Rb6OCl3 (space group R-3c)
functional: r2SCAN+rVV10
mean Bader atomic volume of rubidium: 31.6 Å^3
mean Bader atomic volume of oxygen: 19.3 Å^3
mean Bader atomic volume of chlorine: 40.3 Å^3